Task: estimate the DFT (PBEsol) result for a two-dimensional (2D) nanosheet of Bi₂Te₂Se (isotropic in-plane strain of -2%).
Answer: lowest optical-branch frequency at the BZ center (negative for an imaginary mode) 39.42 cm^-1

Q: What does r2SCAN meta-GGA give for GaGeInO4 (space group R3m)?
A: The electron effective mass is 0.29 m0.

Q: What does DFT (PBEsol) give for Sn₈AuPd (space group #21)?
A: The atomic volume is 25 A^3/atom.

Q: What does SevenNet-0 (machine-learned potential) give for ordered InHf₀.₅Ti₀.₅Si (space group #164)?
A: The atomic volume is 19 A^3/atom.

Q: What does DFT (PBEsol) give for Al₂GaN₃ (space group #21) ((100) in-plane biaxial strain of +1%)?
A: The atomic volume is 11 A^3/atom.

Task: estimate the r²SCAN+rVV10 result for AlBAs₂ (space group #156).
Answer: D(E) averaged from about 0.2 eV below to about 0.2 eV above EF 0.290 states/eV per atom

Q: What does PET-OMat-S (machine-learned potential) give for Co₆NbW (space group #187)?
A: The compression modulus is 238 GPa.

Q: What does r2SCAN meta-GGA give for Mo₂W₂TaC₅ (space group #156) (applied [1-100]–[0001] shear of +1.5%)?
A: The D(E) averaged from about 0.2 eV below to about 0.2 eV above EF is 0.267 states/eV per atom.

Q: What does DFT (PBEsol) give for Ca5OTe4 (space group I4/mmm)?
A: The enthalpy of formation is -1.7 eV atom⁻¹.

Q: What does optB88-vdW give for ordered Hf₀.₅Ti₀.₅S₂ (space group #164) ((0001) in-plane biaxial strain of +2%, no out-of-plane cell relaxation)?
A: The calculated minimum direct energy gap is 0.424 eV.

Task: estimate the SevenNet-l3i5 (machine-learned potential) result for cubic perovskite lead zirconate (Pmmm initial structure).
Answer: enthalpy of formation -2.4 eV atom⁻¹

Task: estimate the r2SCAN meta-GGA result for Y₂LuLaO₆ (space group #121).
Answer: atomic volume 15 A^3/atom

Q: What does GFN1-xTB (tight binding) give for Si₃Ge₂Sn (space group #44) ((001) in-plane biaxial strain of -1%)?
A: The total energy per atom referenced to zero strain is 1.616 meV atom⁻¹ and the ⟨σ∥⟩ (tension positive) is -1.085 GPa.

Q: What does rSCAN give for InBN2 (space group R3m)?
A: The calculated band-gap energy is 1.2 eV.

Task: estimate the PET-OMat-S (machine-learned potential) result for a two-dimensional (2D) nanosheet of AlB₃N₂P₂ (isotropic in-plane strain of +3%).
Answer: total energy per atom referenced to zero strain 23.06 meV atom⁻¹ and average in-plane stress σ2D (+ tensile, − compressive) 5.772 N/m

Q: What does PBE+D3(BJ) give for SnHfS₂Se₂ (space group #6) (pressure: 2 GPa)?
A: The distance from selenium to the furthest atom in its first coordination sphere is 2.705 Å and the ΔV/V is -5.288 %.